Simulation summary

formula, space group, system, theory, remark, result, experiment
monoclinic HgAg₁₀Sb, C2, -, GGA-PBEsol, -, volume 17.9 A^3/atom, -
monoclinic cadmium(II) chloride, C2/m, -, r2SCAN+D4, -, electron DOS mass 0.38 m₀; minimum CB to CB+1 separation ΔE_min around the CBM 1.73 eV; smallest principal value of the conduction-band effective mass tensor 0.36 m₀; maximum directional electron effective mass 0.44 m₀; energy separation to the next conduction band at the CBM 1.92 eV; valence-band DOS effective mass 8.77 m₀, -
LaPd, Pm-3m, -, GGA-PBE, -, enthalpy of formation -0.74 eV/atom, "LaPd (Cmcm): formation enthalpy -150 kJ/mol (298 K, high temperature calorimetry)"
GaP with 3×10¹⁶ cm⁻³ Cd at +0.32% strain, -, -, VASP (PBEsol), the next with an even envelope, next-level splitting 16.3 meV, -
orthorhombic potassium trifluorostannate(II), Pnma, -, HSE, -, theoretical VBM–CBM gap 4.94 eV, -
ε-HfH2, I4/mmm, (213) surface, r²SCAN, -, workfunction 3.42 eV, -
monoclinic LiVO₃·H₂O, P2₁, -, r²SCAN, -, volume 9.7 A^3/atom, -
Ga3AlAs4, P63mc, -, HSE, -, theoretical VBM–CBM gap 1.68 eV, "Ga0.75Al0.25As (alloy, F-43m): band gap 1.81 eV (film, 300 K, direct, reflectivity)"
hexagonal PdBaLi, P6₃/mmc, -, r²SCAN, -, total magnetic moment per atom 0.00 μB/atom, -
rhombohedral AgRb₂SbCl₆, R3̄, -, HSE, -, theoretical VBM–CBM gap 2.43 eV, -
hexagonal NiBaP (101̄1), P6₃/mmc, no spin, GGA-PBE, -, E_surf 0.76 J/m2, -
GeO₂ in the laumontite (LAU) framework at 1 bar and 202 K, -, Kr alone, VASP (PBE-TS), -, migration barrier through the crystal 13.6 RT; common logarithm of the Henry constant in mmol per gram per bar 2.67, -